| crystal | system | theory | Ga-As Wiberg bond order (bond to the leaving group) | intrinsic atomic orbital charge on the central Ga [e] | intrinsic atomic orbital charge on the leaving As [e] |
|---|---|---|---|---|---|
| the intermediate in the aqueous oxidation of the Ga-As bond of Ga(OH)2(H2O)-AsH2 (a cluster model of GaAs) by H2O2 | 3 further explicit waters, etchant at 1 mol/L, multistep oxidation; at this point: with the bond whole and a new group other than water on the metal | ωB97M-V/SMD//B3LYP-D4 | 0.98 | 1.04 | -0.11 |
| TS3 structure on the Ga–As cleavage pathway of Ga(OH)2(H2O)-AsH2 (a molecular model of GaAs) reacting with HF in water | 2 further explicit waters, etchant at 1 mol/L, a path on which the metal first binds the new group; at this point: Ga-As breaks | ωB97M-V/SMD//B3LYP-D4 | 0.08 | 1.40 | 0.13 |